We ran DFT (r2SCAN) on an O atom (bonded to 2 In and 2 Ga; 3.16 Å from the defect) at an O vacancy (charge +2; the missing O was bonded to 2 In, 1 Ga and 1 Zn; nearest metals In at 2.1 Å, Zn at 2.4 Å, Ga at 2.4 Å, In at 2.7 Å and In at 3.5 Å) in amorphous In-Ga-Zn oxide (In:Ga:Zn = 2:1:1) (remark: such values missed their lab check; a learned potential made the glass; the structure isn't a minimum in HSE06) and found that its ¹⁷O quadrupolar coupling constant C_Q is 2.72 MHz and its quadrupolar asymmetry parameter ηQ is 0.77.

When the intermediate in the aqueous oxidation of the Ge-Si bond of GeH(OH)2-SiH3 (a cluster model of SiGe) by HO2⁻ (3 further explicit waters, etchant at 1 mol/L, multistep oxidation; at this point: with the bond whole) is calculated with ωB97M-V/SMD//B3LYP-D4, the Wiberg bond order (WBO) of the germanium–silicon bond to the leaving group is 0.88, the intrinsic atomic orbital (IAO) charge on the Ge center is 0.91 e and the IAO atomic charge on the departing Si atom is 0.57 e.

When the process SO(OH)(g) + e⁻ → S(OH)(g) + O⁺(g) + 2e⁻ is calculated with PBE0-D3(BJ)//ωB97X-D3(BJ) (remark: not checked against measurements), the thermochemical threshold at 0 K is 18.79 eV.

We ran ωB97X-D3(BJ) on gaseous SiCl2(PMe3)⁺ (doublet, cation of: dichloro(trimethylphosphine)silicon) and found that its Si Hirshfeld charge is 0.31 e, its partial charge per Cl atom (Hirshfeld) is -0.03 e, its Hirshfeld charge on the trimethylphosphine ligand is 0.74 e, its Hirshfeld ρs(Si) is 0.66, its Hirshfeld atomic spin population of each Cl is 0.11 and its Hirshfeld α − β electron population of the P(CH₃)₃ ligand is 0.13.

When an additional lithium atom in the amorphous Ga2O3 matrix (Fermi level at mid-gap) is calculated with PBEsol on r2SCAN geometries (remark: not checked against measurements; a learned potential made the glass), the most stable charge state is 1 e.

We ran rev-vdW-DF2 on TiCl4 adsorbed on Mo(110), with half a layer of O in threefold hollows (2×1) (coverage 0.89 per nm², reacted: split into TiCl2 (on Mo and O) and 2 × Cl (on Mo), 2 Ti-Cl bonds opened) (remark: not checked against measurements; other products may be lower) and found that its reactive adsorption energy relative to the gas-phase molecule (negative = exothermic) is -2.84 eV.

We ran optB88-vdW//rev-vdW-DF2 on the reaction Ir(acac)3* → Ir(CH3C(O)CC(CH3)O)(acac)2* + H* on Ir(111) precovered with 15.5 Si per nm² (1.61 nm² cell, acac: acetylacetonate) (remark: the same calculation in rev-vdW-DF2 missed its lab check on clean surfaces' barriers; an adsorbed state may be short-lived) and found that its Ea of the reverse step, with the products adsorbed apart as the reference is 2.23 eV.

When P_O in m-HfO2 (charge +2, spin 1/2, on the O site with 3 Hf at a mean 2.08 Å, about C1 symmetry, nucleus: Hf with 6 O at 2.04 to 2.20 Å and 1 P at 2.50 Å, 2.5 Å from the atom with the most spin) is calculated with PBEsol on HSE06 geometries (remark: this charge is never the stable one), the local spin population from Voronoi analysis is 0.050 electrons.

We ran RPBE//r2SCAN+rVV10 on the reaction Ti(HCOO)2* + HCOOH(g) → Ti(HCOO)3* + H* (on O) at a top Ti atom (originally bonded to 5 O) on clean (110) facet of rutile-structured TiO2 (1.15 nm² cell) (remark: not checked against measurements; a state may be metastable; sensitive to the slab's thickness) and found that its reaction energy of ligand uptake is -0.01 eV.

When the CH2NH adsorbate on a Mo/Si-terminated (110) slab of tetragonal MoSi2 is calculated with rev-vdW-DF2, the shortest interfacial C–Si bond, adsorbate C to surface Si is 1.95 Å, the shortest interfacial C–Mo bond, adsorbate C to surface Mo is 2.67 Å, the shortest interfacial N–Si bond, adsorbate N to surface Si is 1.84 Å, the shortest interfacial N–Mo bond, adsorbate N to surface Mo is 2.31 Å, the longest carbon-hydrogen bond length in the adsorbate is 1.15 Å and the C–N bond distance in the adsorbate is 1.47 Å.

We ran harmonic transition-state theory on rev-vdW-DF2 on the reaction CCHCHCHC* → CCHCCHC* + H* on Ni(111) (remark: this method missed its lab check on barriers) and found that its log10(k1/s⁻¹), forward step, T = 200 °C is 1.4, its log10(k1/s⁻¹), forward step, T = 300 °C is 3.4, its log10(k1/s⁻¹), forward step, T = 400 °C is 4.8 and its log10 kb (s⁻¹ per site, unit coverages) at 300 °C is 8.4.

We ran hybrid DFT (HSE06) on Zr-substituted polar orthorhombic HfO2 (50% of cation sites) with plane-by-plane dopant filling of adjacent cation planes normal to the Pca2_1 c axis (stress-free, Hf16Zr16O64 cell, single domain, axis 1 the long one and 3 along the polarization as counted from fluorite) (remark: not checked against measurements) and found that its e33 piezoelectric coefficient is -1.35 C m⁻², its e31 piezoelectric coefficient is -1.91 C m⁻², its e32 piezoelectric coefficient is -1.58 C m⁻², its e15 piezoelectric coefficient is -0.31 C m⁻² and its e24 piezoelectric coefficient is 0.60 C m⁻².

We ran rev-vdW-DF2 on an ordered monolayer of the thiol C18H38S (R-SH → RS* + ½ H2, R = octadecyl) on bare Cu(111) (3.64 molecules per nm², 1 per cell) (remark: not checked against measurements) and found that its work function of the unfunctionalized surface is 5.07 eV.

We ran DFT (PBEsol) on B1 MgO ((111) film clamped to the lattice of TiN, space group Fm-3m, pseudocubic axes a ≤ b ≤ c) (remark: the same calculation in PBEsol on the r2SCAN+rVV10 structure missed its lab check; functionals give different space groups) and found that its electronic dielectric constant along a is 3.17, its optical dielectric constant along the b axis is 3.17 and its ε∞ along c is 3.17.

We ran binary-encounter-Bethe (BEB) theory on Hartree-Fock orbitals with an ωB97M-V threshold on gaseous FeI(CO)3 (name: tricarbonyliodoiron) (remark: not checked against measurements; Hartree-Fock's electronic state may differ from DFT's; a ground state's spin is unsure) and found that its total electron-impact ionization cross section at 70 eV is 15.1 Å², its total electron-impact ionization cross section at 100 eV is 15.1 Å², its total electron-impact ionization cross section at 200 eV is 12.7 Å², its total electron-impact ionization cross section at 500 eV is 7.88 Å² and its total electron-impact ionization cross section at 1000 eV is 4.92 Å².

When Au_Si in β-Si3N4 (charge +1, spin 1, about C1 symmetry, nucleus: N with 2 Si at 1.76 to 1.77 Å and 1 Au at 1.94 Å, with the most spin) is calculated with PBEsol on HSE06 geometries (remark: the sign means little, as η is near 1), the quadrupolar coupling constant CQ for nitrogen-14 is -1.42 MHz.

When the aqueous cleavage of the Si-N bond of Si(NH2)3-NHSiH3 (a cluster model of silicon nitride) by NH2O⁻ (3 further explicit waters, etchant at 1 mol/L, associative path) is calculated with ωB97M-V/SMD//B3LYP-D4 (remark: this method missed its lab check; the change with temperature is unreliable; ωB97M-V's Si-N barriers are far below those from measured etch rates), the overall free-energy barrier ΔG‡ (80 °C, largest climb from the reactants or any earlier minimum) is 71.8 kJ/mol and the log₁₀(k_TST/s⁻¹) per bond (80 °C, [etchant] = 1 M) is 2.3.

When a F_i-Sn_Si pair in Si (charge 0, spin 1/2, about Cs symmetry, nucleus: Si with 4 Si at 2.33 to 2.37 Å, 3.22 Å from the atom with the most spin, mean of 2 alike) is calculated with hybrid DFT (HSE06) (remark: this charge is never the stable one; probably depends on the cell's size; the isotropic part lacks core polarization), the ²⁹Si isotropic hyperfine coupling constant is -29.2 MHz and the b(²⁹Si) (A∥ = a + 2b) is 0.54 MHz.

When the etch step (*Ge)(*GeH)2GeF + HF(g) + H2O(g) → (*Ge)(*GeH)GeF2 + *GeH2 + H2O(g) (HF breaking the Ge-Ge chain bond, with H2O as the proton's relay) on (110)-oriented germanium in which every top surface atom carries one H atom (1.36 nm² cell) is calculated with transition-state theory on RPBE//r2SCAN+rVV10 (remark: r2SCAN+rVV10 missed its lab check on barriers), the log10 k (k in s⁻¹, reaction from the adsorbed state, 25 °C) is -29.2, the log10 k (k in s⁻¹, reaction from the adsorbed state, 250 °C) is -11.6 and the log10 k (k in s⁻¹, reaction from the adsorbed state, 600 °C) is -2.3.

We ran DFT (r2SCAN) on a Ga atom (bonded to 4 O at 1.77 to 1.94 Å) in a-InGaZnO4 cooled at a rate of 3 × 10¹² K/s (defect-free, quenched sample 7) (remark: such values missed their lab check; a learned potential made the glass) and found that its ⁷¹Ga quadrupolar coupling constant C_Q is 27.0 MHz and its quadrupolar asymmetry parameter ηQ is 0.63.

When (3-aminopropyl)triethoxysilane adsorbed on dried amorphous SiO2, with strained, exposed Si and 1.4 free OH per nm² (coverage 0.69 per nm², intact) is calculated with r2SCAN+rVV10 (remark: one small patch, and a learned potential made the glass; the surface is metastable, as it has a lower form), the Bader net charge on the adsorbed molecule or its fragments is 0.10 e and the adsorption-induced vacuum level shift is -1.24 eV.

When vacancy-assisted magnesium migration in ScAl3 (Pm-3m) (on Al's site, paired with a vacancy of Al) is calculated with PBEsol on r2SCAN geometries (remark: not checked against measurements; activation energies built on it missed their lab check), the Em (3D) is 0.98 eV and the highest saddle-point energy for solute jumps, relative to the most stable solute–vacancy pair is 0.67 eV.

When substitutional F at the O site in an amorphous HfO2 stack between TiN(001) electrodes with 5.2 extra O/nm² (9.5 Å from the electrode's outer plane at interface 1, in the amorphous HfO2, at a site bonded to 4 Hf, 8.6×10¹³ per cm²) is calculated with hybrid DFT (HSE06) (remark: one site in one model; includes a wider rearrangement of the stack; not checked against measurements), the defect formation energy at the electrode Fermi level, referenced to F2 and O2 molecules is -0.48 eV.

We ran r2SCAN+rVV10 on the reaction Si-C + H2O → Si-OH + H-C of one molecule with one Si-C bond in hydrogen-free a-SiOC containing 9 at.% carbon (Si42C10O64 cell) (at one 1.98 Å bond picked for a low product, with the attacked Si bonded to 3 O and 1 C, and the leaving C to 4 Si at angles of 108°, 108° and 120° to the bond, at the transition state) (remark: the glass is a bond-switching model; the highest of 3 saddles; a higher saddle may lie on the way) and found that its distance between the attacked Si and the leaving C is 2.78 Å, its distance between the attacked Si and the O of the molecule is 1.77 Å, its distance of the transferred hydrogen atom from the molecule's oxygen atom is 1.02 Å and its d(C_leaving–H_transferred) is 2.55 Å.